According to r2SCAN+rVV10, FeCoPt2 in Imm2 has a volumetric mass density of 15.54 g/cm3, a decomposition energy (negative if stable) of 37 meV per atom, a cohesion energy of 5.79 eV/atom and a density of states at the Fermi level of 0.52 per eV per atom.
According to r2SCAN+U, TlMoF6 in C2/m has a calculated band gap E_g of 1.5 eV.